Calculated properties

According to PBEsol, Cu2CeLaGe2 (P-6m2, #187) (constrained to the LaCeCu2Si2 lattice) (remark: doubtful) has a density of states within about 0.4 eV of the Fermi energy of 1.806 states/eV per atom.

At the PBEsol+SOC level, ScSb2 (P4/nmm) (on the lattice of USb2) shows a density of states within about 0.4 eV of the Fermi energy of 0.726 states/eV per atom.

At the mBEEF level, Ga2Al4N3As3 (Cm) (+2% uniaxial strain along [010], other dimensions held) shows a density of states within about 0.4 eV of the Fermi energy of 0.061 states/eV per atom.

At the r2SCAN level, Mo2NbO6 (P42/mnm, #136) shows a density of states within about 0.4 eV of the Fermi energy of 0.336 states/eV per atom.